the gas-phase dissociative ionization e⁻ + CMe → C⁺ + CH3 + 2 e⁻ | PBE0-D3(BJ)//ωB97X-D3(BJ) (remark: not checked against measurements) | thermochemical reaction threshold ΔE(0 K) 15.35 eV